crystal, space group, system, method, result
Br6CaRb4, R-3c, "neutral rubidium vacancy defect (6-fold site), supercell of 44 atoms", LDA, calculated largest gap near EF 4.070 eV; calculated E_gap (HOMO-LUMO) 0.000 eV
O4Sn3, P21/c, "sheet, layer count 2", LDA, ionization potential 5.25 eV
GeMgTa, -, "(001) film, ≈14-Å-thick layer with the outermost Mg substituted by Cd, indices in the ordered crystal's lattice basis", HSE06, calculated energy band gap 0.00 eV
Ba4Br3Cd4ClP4, R3m, -, PET-MAD-S 1.6+D3(BJ) (machine-learned potential), VRH shear modulus G 7.62 GPa; Hill-averaged Young's modulus 21.06 GPa; c11 68.98 GPa; c12 22.44 GPa; c13 15.03 GPa; c33 37.01 GPa